Task: estimate the RPBE//r²SCAN+rVV10 result for the reaction I* + H* → HI(g) (recombinative desorption) at the two atoms of one dimer (Si-I and Ge-H) on H-terminated Si(001)-(2×1) except at the reaction site (2.36 nm² cell) (remark: r2SCAN+rVV10 missed its lab check on barriers; a lower path may exist; no saddle was found).
Answer: barrier height 2.08 eV

Q: What does r²SCAN+rVV10 give for rocksalt-structured ZnO with 25% of its cation sites taken by Na and 25% by Y (stress-free, one quasi-random Zn24Na12Y12O48 cell)?
A: The V per cation is 23.17 Å³.

Q: What does optB88-vdW//rev-vdW-DF2 give for the reaction Al(CH3)3* → Al(CH3)2* + CH3* on the Al/Ni termination of NiAl(110) precovered by CH3 at 5.3 per nm² (0.94 nm² cell) (remark: this method puts whole depositions too far uphill)?
A: The reaction energy with each species adsorbed separately is -0.16 eV.

Task: estimate the HSE06 result for substitutional B on the Al site (B_Al) in Ga3AlP4 (P-43m, cubic) (an ordered alloy).
Answer: sole stable charge state 0.00 e

Q: What does r²SCAN+rVV10 give for the Ti/o-Hf0.5Zr0.5O2/Ti stack in short circuit ((001)-oriented Pca2_1 film, (0001)-oriented metal) (8 cation planes thick, ordered alloy, hcp Ti strained to fit the film, abrupt single-domain model, polarization counted from cubic fluorite, polarized from bottom to top, with one O moved from the film's outermost layer into the electrode at the bottom interface, one per 79 Å², neutral cell, planes counted from the interface that the polarization points away from) (remark: not checked against measurements; the film became distorted at an interface)?
A: The layer-averaged cation Bader charge (cation layer 1) is 2.04 e, the layer-averaged cation Bader charge (cation layer 2) is 2.59 e, the layer-averaged cation Bader charge (cation layer 3) is 2.67 e, the layer-averaged cation Bader charge (cation layer 4) is 2.67 e, the layer-averaged cation Bader charge (cation layer 5) is 2.67 e and the layer-averaged cation Bader charge (cation layer 6) is 2.63 e.

Q: What does ωB97M-V/SMD//B3LYP-D4 give for hydrolytic cleavage of the germanium–silicon bond of the SiGe model compound Ge(OH)3-SiH3 facilitated by aqueous NH3 (3 further explicit waters, etchant at 1 mol/L, associative path) (remark: this method missed its lab check)?
A: The G(product complex) − G(separated reactants) at 25 °C is 12.3 kJ mol⁻¹.

Q: What does HSE06 give for substitutional Ir on the Zr site (Ir_Zr) in m-ZrO2 (charge +2, spin 3/2, about C1 symmetry, nucleus: Zr with 7 O at 2.04 to 2.25 Å, 3.23 Å from the atom with the most spin)?
A: The Voronoi spin population of the atom is 0.000 electrons, the Ns↑ − Ns↓ in the atom's PAW sphere is 0.002 electrons, the p-orbital spin population in the atom's PAW sphere is 0.001 electrons and the d-orbital spin population in the atom's PAW sphere is -0.002 electrons.

Q: What does binary-encounter-Bethe (BEB) theory on Hartree-Fock orbitals with an ωB97M-V threshold give for gaseous Cd(OH) (name: hydroxocadmium) (remark: this method missed its lab check)?
A: The maximum total electron-impact ionization cross section is 6.23 Å².

Task: estimate the r²SCAN+rVV10 result for the reaction CCTBA → CO* + C11H10Co2O5* (dissociative adsorption) on pristine Co(0001) surface (0.84 nm² cell) (remark: this method missed its lab check on barriers; crowded by its periodic images).
Answer: ΔE‡ (from the adsorbed state) 0.45 eV, transition-state energy relative to the separated reactants -2.41 eV, Ea,rev 0.53 eV and energetic span δE, max(Ej − Ei) with state j after state i 0.45 eV

Q: What does HSE06 on r²SCAN geometries give for an In atom (bonded to 6 O; 3.31 Å from the defect) at interstitial H (charge -1; as a hydroxyl; nearest metals In at 2.5 Å, In at 2.5 Å, In at 2.8 Å, In at 3.0 Å and In at 3.3 Å) in amorphous indium-gallium oxide (3:1 In:Ga) (remark: such values missed their lab check, which had only other elements; a learned potential made the glass; it may ionize in a larger cell; metals trap two of the electrons, and in HSE06 such forms are almost never as stable as charge +1; includes a lasting rearrangement of the glass)?
A: The ¹¹⁵In nuclear quadrupole coupling constant (C_Q) is 168 MHz.

Q: What does LAK ΔSCF on r²SCAN geometries give for a Zn atom (neighbours O at 1.92, 1.92, 2.03 and 2.23 Å; nearest metal In at 3.08 Å; 2.61 Å from the defect) at an O vacancy (charge +2; the missing O was bonded to 1 In, 1 Ga and 2 Zn; nearest metals In at 2.2 Å, Zn at 2.3 Å, Ga at 2.5 Å, Zn at 2.6 Å and In at 3.6 Å) in amorphous indium gallium zinc oxide with an atomic ratio of In:Ga:Zn = 3:2:1 (remark: not checked against measurements; a learned potential made the glass; includes a lasting rearrangement of the glass; without the cell's charged background, about 0.2 eV higher per unit of positive charge)?
A: The Zn 2p binding energy relative to the average for zinc in the defect-free film is 0.61 eV.

Q: What does RPBE at r²SCAN's lattice give for substitutional N on the O site (N_O) in beta-Ga2O3 (charge 0, at a 3-fold site of O, Cs symmetry)?
A: The mean N–Ga distance (defect N to 3 Ga neighbours) is 1.899 Å.